With HSE06 ΔSCF, we obtain for a Si atom (bonded to 1 N at 1.72 Å and 3 Si at 2.34 to 2.42 Å; bonded to the added N; 0.7 Å into the Si from the interface) at a Si dangling bond (backed by three Si, a model of the Pb1 centre) with added NH2 (charge 0; 0.6 Å into the amorphous SiO2 from the interface) in a stack of SiO2/Si(001) stack (remark: atoms' shifts narrowly missed their lab check; one small model of the interface; the frozen core made Si's shifts 12% too large in test molecules) a Si 2p BE shift (zero at the mean line inside defect-free Si) of 0.46 eV.
Calculations on a B interstitial defect in silicon-I (charge -1, atom: Si with 1 B at 1.94 Å and 3 Si at 2.30 to 2.57 Å, part of the defect) with r2SCAN ΔSCF (remark: such values missed their lab check; one k-point can split like atoms by about 0.3 eV; the frozen core may make Si's shifts 10 to 20% too large) yield a change in silicon 2p binding energy from its perfect-crystal value of -0.53 eV, an initial-state contribution to the Si 2p core-level shift relative to the perfect crystal of -0.31 eV and a final-state relaxation contribution to the Si 2p BE shift from the perfect-lattice value of -0.22 eV.